{"compound": "La3Bi2Se", "system": "(10-10) thin film, ~12 Å thick, indexed on the ordered crystal's axes, outermost Bi replaced by As", "method": "HSE06", "WF [eV]": 2.89}
{"compound": "Ta5Mo3", "space_group": "P4/mmm", "system": "(110) surface plane, 11.4 Å thick", "method": "BEEF-vdW", "WF [eV]": 4.82}
{"compound": "Ti4Co5Cu", "space_group": "P4/mmm", "system": "(110) surface plane, 8.4 Å thick", "method": "r²SCAN+rVV10", "WF [eV]": 4.49}
{"compound": "La5YAg4", "space_group": "P4/mmm", "system": "(110) surface plane, 10.6 Å thick", "method": "optB88-vdW", "WF [eV]": 3.05}
{"compound": "Pt3Ag2", "space_group": "I4/mmm", "system": "(101) surface plane, 8.3 Å thick", "method": "GAM", "WF [eV]": 4.68}
{"compound": "SrScIn", "system": "(100) thin film, approximately 7 Å thick, indexed in the unit cell of the ordered structure", "method": "PBEsol", "WF [eV]": 3.27}
{"compound": "CaAu2In2", "system": "(100) thin film, ~9 Å thick, indexed on the ordered crystal's axes, outermost In replaced by Sn", "method": "PBEsol", "WF [eV]": 4.11}
{"compound": "Pt5Ni7", "space_group": "C2/m", "system": "(001) surface, 11.0 Å film", "method": "HISS", "remark": "doubtful: the cells may be in different spin or electronic states, so their differences needn't come from the stated change", "WF [eV]": 4.77}
{"compound": "Ba2PtGa", "space_group": "R3m", "system": "(11-20) surface, 6.7 Å film", "method": "r²SCAN+D3(BJ)-ATM", "WF [eV]": 2.44}
{"compound": "Nb2W2Mo3", "space_group": "C2/m", "system": "(100) surface plane, 9.9 Å thick", "method": "HSE06", "WF [eV]": 3.93}
{"compound": "SrMgAg", "space_group": "P4/nmm", "system": "(100) surface plane, 6.8 Å thick", "method": "PBEsol", "WF [eV]": 3.05}
{"compound": "Sc2W2C3", "space_group": "C2/m", "system": "(001) surface, 5.2 Å film", "method": "LDA", "WF [eV]": 4.80}